DFT results

crystal & system & method & remark & tensile surface stress along the 5.21 Å in-plane lattice vector (compression negative) [N/m] & surface stress in the in-plane direction orthogonal to the 5.21 Å edge of the surface cell (positive values tensile) [N/m] & magnitude of the surface shear stress along the 5.21 Å cell edge [N/m] \\
\hline
free-standing (100) slab of monoclinic (P21/c) Hf0.5Zr0.5O2 with 6 cation layers & alternating Hf and Zr planes, 1 HF adsorbed per 27 Å² cell on each surface & r²SCAN+rVV10 & not checked against measurements & 0.58 & -0.42 & 0.00 \\